Computed values

According to r2SCAN meta-GGA, a rhombohedral Al<sub>2</sub>CS(0001) slab (R-3m) has a surface energy per unit area of 0.03 J m⁻².